{"formula": "4H-SiC", "case": "oxygen–beryllium defect pair (Oᵢ–Be_Si), 4H polytype, charge -1, spin 1/2, on the quasi-cubic site of Si, about Cs symmetry, nucleus: C with 4 Si at 1.85 to 1.90 Å, 2.82 Å from the atom with the most spin, mean of 2 alike", "xc": "r2SCAN on HSE06 geometries", "remark": "in a test radical the isotropic part was over 25% off the all-electron value", "carbon-13 contact hyperfine coupling [MHz]": 12.6, "dipolar part of the ¹³C hyperfine interaction, (A∥ − A_iso)/2 [MHz]": 2.58}